Computed values

[rev-vdW-DF2] Co(CO)3(NO) adsorbed on the CH3CH(CH2)CH3-precovered (2.2 nm⁻²), Al/Co-terminated CoAl(110) surface, simulation cell of 0.91 nm² in the surface plane (remark: an adsorbed state may be short-lived; it may split as it lands): shortest bond from adsorbate Co to surface Co = 2.61 Å, shortest bond from adsorbate Co to surface Al = 2.88 Å, shortest bond from adsorbate C to surface Co = 1.80 Å, shortest bond from adsorbate C to surface Al = 2.34 Å, shortest bond from adsorbate O to surface Al = 1.99 Å, shortest bond from adsorbate N to surface Co = 1.73 Å